Calculated properties

beta-silicon carbide, Si-site Fe (Fe_{Si}), neutral, 1e20 defects/cm³
functional: HSE06 (partly with r2SCAN force constants) + T-matrix and Boltzmann transport
remark: the same calculation in r2SCAN missed its lab check; from a small supercell, whose images affect the defect strongly
average phonon-defect scattering rate at 2 THz due to force-constant changes only: 0.032 ns⁻¹
average phonon-defect scattering rate at 3 THz due to force-constant changes only: 0.17 ns⁻¹
average phonon-defect scattering rate at 4 THz due to force-constant changes only: 0.57 ns⁻¹
average phonon-defect scattering rate at 6 THz due to force-constant changes only: 2.8 ns⁻¹
average phonon-defect scattering rate at 8 THz due to force-constant changes only: 15 ns⁻¹
average phonon-defect scattering rate at 12 THz due to force-constant changes only: 23 ns⁻¹